Calculated properties

compound	space group	method	remark	highest optical phonon frequency at Γ [cm^-1]
monoclinic InAgAu<sub>4</sub>	C2/m, No. 12	MACE-MPA-0 (machine-learned potential)	without LO-TO splitting	136